First-principles data

## amorphous In-Ga oxide (In:Ga = 2:1), O atom (bonded to 4 In; 2.41 Å from the defect) at interstitial H (charge +1; as a hydroxyl; nearest metals In at 2.4 Å, In at 2.4 Å, In at 2.7 Å, Ga at 2.7 Å and Ga at 2.9 Å)
r2SCAN results
remark: such values missed their lab check; a learned potential made the glass
¹⁷O quadrupole coupling constant (C_Q): 2.06 MHz
EFG asymmetry parameter η: 0.25

## non-crystalline In–Ga–Zn oxide with [In]:[Ga]:[Zn] = 2:3:1, O atom (bonded to 1 In, 2 Ga and 1 Zn; 3.27 Å from the defect) at interstitial H (charge -1; as a hydroxyl; nearest metals Zn at 2.2 Å, In at 2.4 Å, In at 2.6 Å, In at 2.8 Å and Ga at 3.3 Å)
r2SCAN results
remark: such values missed their lab check; a learned potential made the glass; metals trap two of the electrons, and in HSE06 such forms are almost never as stable as charge +1
¹⁷O quadrupole coupling constant (C_Q): 4.20 MHz
EFG asymmetry parameter η: 0.46

## amorphous In-Ga-Zn oxide (In:Ga:Zn = 3:2:1), O atom (bonded to 3 In and 1 Ga; 2.69 Å from the defect) at an O vacancy holding one H (charge -1; as H on metal; the missing O was bonded to 2 In and 1 Ga; nearest metals In at 1.9 Å, In at 2.1 Å, Ga at 2.4 Å, Ga at 3.3 Å and Ga at 3.4 Å)
r2SCAN results
remark: such values missed their lab check; a learned potential made the glass; it may ionize in a larger cell; metals trap two of the electrons, and in HSE06 such forms are almost never as stable as charge +1
¹⁷O quadrupole coupling constant (C_Q): -1.50 MHz
EFG asymmetry parameter η: 0.47

## non-crystalline In-Zn oxide of metal composition In:Zn = 2:1, O atom (bonded to 2 In and 2 Zn; 2.73 Å from the defect) at interstitial H (charge +1; as a hydroxyl; nearest metals In at 2.6 Å, In at 2.7 Å, In at 2.8 Å, In at 2.9 Å and In at 3.0 Å)
HSE06 on r2SCAN geometries results
remark: such values missed their lab check; a learned potential made the glass
¹⁷O quadrupole coupling constant (C_Q): -2.27 MHz